{"formula": "H interstitial near the amorphous Al2O3/bixbyite In2O3(001) interface", "case": "7.3 Å into the bixbyite In2O3 from interface 1, bonded to 1 O at charge +1, bonded to 2 In at charge -1", "xc": "hybrid DFT (HSE06)", "remark": "one site in one model; one charge is only metastable; its depth differs with its charge; this method missed its lab check", "ε(+1/0) above EV of bixbyite In2O3 [eV]": 5.33, "transition level below conduction band of bixbyite In2O3 (+1/0) [eV]": -2.72, "trap energy ET − EV for the +1/0 transition, with respect to the a-Al2O3 valence band [eV]": 5.42, "EC − Et (+1/0, a-Al2O3) [eV]": 0.02, "ε(+1/-1) above EV of bixbyite In2O3 [eV]": 3.79, "transition level below conduction band of bixbyite In2O3 (+1/-1) [eV]": -1.19}